Ca2Ga2I (P63/mmc) by r²SCAN → ΔHf -1.0 eV per atom
BiF6H3 (R3) by HSE → theoretical band gap Eg 7.5 eV